Calculated properties

r²SCAN gives an In atom (bonded to 5 O; 3.45 Å from the defect) at interstitial H (charge -1; as H on metal; nearest metals Ga at 1.6 Å, Zn at 3.1 Å, Zn at 3.2 Å, Ga at 3.2 Å and Zn at 3.3 Å) in InGaZnO4 (amorphous, low density, 5.24 g/cm³) (remark: such values missed their lab check, which had only other elements; a learned potential made the glass; usually not the lowest form at this charge) a quadrupole coupling C_Q of ¹¹⁵In of 238 MHz and a field-gradient asymmetry η of 0.69.